Calculated properties

Calculations on Sc3Fe8Al (P3m1) with r²SCAN yield a formation energy of -0.14 eV per atom. Calculations on Rb3Ag3Sb2 (R-3m) with r²SCAN+rVV10 yield a formation energy of -0.39 eV per atom. With DD-r²SCANH with spin-orbit coupling, we obtain for magnesium hafnate (R3c) a calculated band gap of 8.23 eV. With HSE06, we obtain for P2-sodium cobalt oxide (P63/mmc) a calculated band gap of 4.06 eV.